Crystal  Space group  Functional  Energy of mixing from MgHgPb2As4 and MgHgGe2As4 in the I-4 structure [meV/atom]
MgHgPbGeAs4  C2  PBEsol  3.067